Simulation summary

crystal; functional; remark; result
single Ti adatom on free-standing pristine monolayer 1H-WSe2 under 4% biaxial tensile strain; HSE06+rVV10 on r2SCAN+rVV10 geometries; "the same calculation in r2SCAN+rVV10 missed its lab check; may not be converged"; transition-state energy for penetration relative to the free atom -1.38 eV
one N atom on a free-standing h-BN monolayer with a single-hexagon pore (six atoms removed), each of the 6 pore-edge atoms saturated by one H; rev-vdW-DF2 on r2SCAN+rVV10 geometries; "r2SCAN+rVV10 missed the one such barrier measured; changing places with one of the sheet's atoms may be far easier; partly strain, at r2SCAN+rVV10's lattice constant"; "transition-state energy for permeation relative to the free atom 0.43 eV; energy relative to ½ N2 at the transition state for passing through 5.54 eV; penetration TS energy referenced to an adatom on the defect-free sheet 0.94 eV"
single Ca atom on freestanding 1T-HfSe2 monolayer with two Se vacancies at nearest sites on opposite faces; r2SCAN+rVV10; "this method missed its lab check; may not be converged; the empty opening is metastable"; "transition-state energy for penetration relative to the free atom -1.50 eV; formation energy of the pass-through transition state, referenced to bulk Ca 0.74 eV; saddle-point energy for permeation through the sheet, relative to an adatom on the pristine sheet 1.96 eV"
one Se atom on free-standing graphene with a single C vacancy whose 3 rim atoms are replaced by N; RPBE-D3(0) on r2SCAN+rVV10 geometries; "r2SCAN+rVV10 missed the one such barrier measured; bonds of the sheet break open; partly strain, at r2SCAN+rVV10's lattice constant"; transition-state energy for permeation relative to the free atom 1.99 eV
single Y atom adsorbed on a free-standing 1H-MoS2 monolayer containing one substitutional Re at one Mo site; r2SCAN+rVV10; this method missed its lab check; "transition-state energy for penetration relative to the free atom 0.40 eV; formation energy of the pass-through transition state, referenced to bulk Y 4.74 eV; saddle-point energy for permeation through the sheet, relative to an adatom on the pristine sheet 3.05 eV"
one silicon atom on defect-free free-standing single-layer hexagonal BN; r2SCAN+rVV10; "r2SCAN+rVV10 missed the one such barrier measured; bonds of the sheet break open"; transition-state energy for permeation relative to the free atom 4.72 eV